DFT results

r2SCAN meta-GGA predicts that a monoclinic RuSbAs(0 1 0) slab (P21/c) (12.8 Å film) has an average nearest-neighbour interatomic distance of 2.494 Å, a slab thickness between the outermost nuclei of 11.64 Å and a minimum interatomic distance of 2.349 Å. DFT (PBEsol) predicts that monoclinic ordered FrBr0.4I0.6 (C2/m) has a formation energy per atom of -1.7 eV/atom. HSE06 hybrid DFT gives a P substitutional on N (6-fold site) in orthorhombic CaTiN2 (Pmmn) (1 in 16) (remark: doubtful: it includes the strain energy of another functional's geometry) a substitution energy E_sub of 1.1 eV. DFT (PBEsol) predicts that monoclinic Cs2KNa3I6 (Cm) has a formation energy per atom of -1.5 eV/atom. DFT (PBEsol) predicts that a film with its surfaces parallel to the (010) planes of ordered Mg0.5Cd0.5S (about 13 Å thick) has an electron affinity χ of 4.2 eV. DFT (PBEsol) gives orthorhombic Al2BP3 (Imm2) a theoretical band gap of 0.7 eV. HSEsol predicts that a tetragonal Ti2CuH2(1 0 0) slab (I4/mmm) (9.3 Å film) (remark: doubtful: it includes the strain energy of another functional's geometry) has a surface formation energy of 2.0 J m⁻². DFT (PBEsol) predicts that a neutral native P interstitial in tetragonal CsCaP (P4/nmm) (48-atom cell, from the pure elements) has a defect formation enthalpy ΔHf of 0.7 eV. r2SCAN meta-GGA predicts that a neutral Ga-on-In antisite (site 2 of 2) in InGaSb2 (R3m) (32-atom cell, from the pure elements) has a defect formation enthalpy ΔHf of 0.0 eV. HISS gives rhombohedral CdInAsS (R3m) an electron effective mass m* of 0.09 m0. r2SCAN meta-GGA predicts that a Pt substitutional on vanadium in cubic VIr3 (Pm-3m) (1 in 8) has a substitution energy E_sub of 2.7 eV. HSE06 hybrid DFT predicts that the (0001) surface of Zr3In (P63/mmc) (10.3 Å film) has an electron work function of 4.0 eV. r2SCAN meta-GGA predicts that an orthorhombic Hf2WTiO8(0 1 0) slab (Imm2) (10.1 Å film) has a density of states within about 0.2 eV of the Fermi energy of 0.174 states/eV per atom. TPSS gives orthorhombic CsAu2P (Cmcm) a formation energy per atom of -0.3 eV/atom. HSE06 hybrid DFT predicts that Sn2PtSe6 (R-3) has a theoretical band gap of 1.4 eV. HSE06 hybrid DFT predicts that a neutral Se vacancy defect (site 1 of 2) in monoclinic ordered ZnS0.75Se0.25 (Cm) (32-atom cell, from the pure elements) has a defect formation enthalpy ΔHf of 3.6 eV.